Simulation summary

| Compound | Symmetry | Case | Functional | Remark | Surface energy [J/m²] |
|---|---|---|---|---|---|
| (120)-oriented Nb2Pd3Se8 surface | Pbam, no. 55 | - | r2SCAN | - | 0.22 |
| (001)-oriented PbSi3 surface | P-4m2, no. 115 | - | r2SCAN | - | 0.67 |
| (100)-oriented Ag2CdS2Se2Sn surface | C2, no. 5 | - | r2SCAN | - | 0.44 |
| (211)-oriented B2CrTa2 surface | P4/mbm, no. 127 | NM calculation | r2SCAN | - | 3.75 |
| ZrCuSiAs-type LaMnAsO | P4/nmm | (102) surface | r2SCAN | - | 0.80 |
| (21-31)-oriented O6Y3Zr surface | R-3, no. 148 | - | r²SCAN+rVV10 | may be polar | 1.29 |
| (331)-oriented zinc-blende gallium bismuthide surface | F-43m, no. 216 | - | r²SCAN+rVV10 | - | 0.63 |
| CsAu3Te3 | Pm-3n | (221) surface | r²SCAN+rVV10 | perhaps lowered by a distortion | 0.31 |
| (107)-oriented B11Ta8 surface | Imm2, no. 44 | - | r2SCAN | - | 3.10 |
| (10-15)-oriented HgN2W surface | P6_3/mmc, no. 194 | - | r2SCAN | perhaps lowered by a distortion | 0.30 |
| GdCrO3 | Pnma | (301) surface | r2SCAN | may be polar | 1.80 |
| Ni3Cu | Pm-3m | (111) surface | r2SCAN | - | 1.98 |
| (132)-oriented Cd2MgTe3 surface | Imm2, no. 44 | - | r2SCAN | - | 0.31 |
| (011)-oriented BFeMn surface | C2/m, no. 12 | - | r2SCAN | - | 2.44 |
| (100)-oriented HgOZr3 surface | Pm-3m, no. 221 | - | r²SCAN+rVV10 | - | 1.74 |
| Pd3AgBi | P21/m | (100) surface | r²SCAN+rVV10 | - | 1.30 |